{"formula": "Zr2NiAs2 (zirconium nickel arsenide)", "sg": "P63/mmc, hexagonal", "xc": "r2SCAN", "formation energy [eV per atom]": -1.1}
{"formula": "CeThO4 (cerium thorium oxide)", "sg": "R-3m, rhombohedral", "xc": "r2SCAN", "bulk modulus [GPa]": 194}
{"formula": "V3O4 (vanadium oxide)", "sg": "I41md, tetragonal", "xc": "r2SCAN+U", "density [g/cm³]": 4.77}
{"formula": "BiTi11N11 (bismuth titanium nitride)", "sg": "I4/mmm, tetragonal", "xc": "r2SCAN", "volume [Å³ per atom]": 11}
{"formula": "NiNb2N4 (nickel niobium nitride)", "sg": "Fd-3m, cubic", "xc": "r2SCAN", "volume [Å³ per atom]": 12}
{"formula": "Ni3Si2 (nickel silicide)", "sg": "Cmcm, orthorhombic", "case": "double counting: fixed, bands: r2scan, kelvin: 600", "xc": "r2SCAN+DMFT at 600 K with a fixed double counting, paramagnetic", "paramagnet's gap by DMFT [eV]": 0.0, "mass enhancement by DMFT": 1.17}
{"formula": "Be4Ge5As6Po", "sg": "F-43m", "xc": "r2SCAN", "bulk modulus [GPa]": 72}
{"formula": "Ca3Zr2As3 (calcium zirconium arsenide)", "sg": "I4/mmm, tetragonal", "xc": "r2SCAN", "density [g/cm³]": 4.34, "cohesive energy [eV/atom]": 4.44, "states at Fermi level [per eV per atom]": 0.559}
{"formula": "InGe", "sg": "P-1", "xc": "r2SCAN", "volume [Å³ per atom]": 25}
{"formula": "BeAlAsTe", "sg": "Pmn21", "xc": "AFQMC on cohesion (with the RPA's size correction)", "cohesive energy by AFQMC [eV per atom]": 3.69, "share of the cohesive energy that comes from correlation [%]": 38}
{"formula": "Ba12Lu5Bi9O42 (barium lutetium bismuth oxide)", "sg": "I4/m, tetragonal", "xc": "r2SCANh", "volume [Å³ per atom]": 16}
{"formula": "Cr5ZnN2 (chromium zinc nitride)", "sg": "C2/m, monoclinic", "case": "double counting: following, bands: r2scan, kelvin: 600", "xc": "r2SCAN+DMFT at 600 K, paramagnetic", "paramagnet's gap by DMFT [eV]": 0.0, "lasting local moment by DMFT [μB]": 1.15, "instantaneous local moment by DMFT [μB]": 2.42}
{"formula": "Ti4ZnN2 (titanium zinc nitride)", "sg": "Cmcm, orthorhombic", "case": "(001)-oriented surface", "xc": "r2SCAN", "surface energy [J/m²]": 2.3}
{"formula": "Cu2TiO5", "sg": "Imma", "xc": "r2SCAN", "density [g/cm³]": 4.39, "energy above competing phases [meV/atom]": 181, "cohesive energy [eV/atom]": 4.79}
{"formula": "Zn4CO", "sg": "Pm, monoclinic", "xc": "r2SCAN", "formation energy [eV per atom]": -0.4}
{"formula": "CaNi5 intermetallic", "sg": "P6/mmm, hexagonal", "xc": "r2SCAN", "formation energy [eV per atom]": -0.1}